formula  system  functional  ionization energy [eV]
scottyite (BaCu2Si2O7)  (100) surface plane, O termination above half a layer of Ba2Si4, 2 O and 2 O, from the bulk band edges  HSE  6.87